Computed values

We ran r2SCAN+U on double perovskite Ba₂CoMoO₆(110) surface (outermost layer 2 O, subsurface Ba₂CoMoO₂) and found that its surface relaxation Δz of the outer O atoms (relative to the slab center, outward positive) is -0.09 Å.
We ran DFT-r2SCAN on TiTaN₂(110) surface (space group P4/mmm) (outermost layer TiTaN₂, subsurface TiTaN₂) and found that its surface relaxation Δz of the outer Ta atoms (relative to the slab center, outward positive) is -0.14 Å, its surface relaxation Δz of the outer N atoms (relative to the slab center, outward positive) is 0.13 Å and its surface relaxation Δz of the outer Ti atoms (relative to the slab center, outward positive) is -0.15 Å.
When Sr₅As₄(110) surface (space group Cmce) (outermost layer half a layer of Sr, subsurface Sr and As) is calculated with r2SCAN+rVV10, the surface relaxation Δz of the outer Sr atoms (relative to the slab center, outward positive) is 0.03 Å.
We ran r2SCAN+rVV10 on La₅Sb₃Br(101̄1) surface (space group P6₃/mcm) (outermost layer half a layer of Br, subsurface La) and found that its surface relaxation Δz of the outer Br atoms (relative to the slab center, outward positive) is 0.37 Å.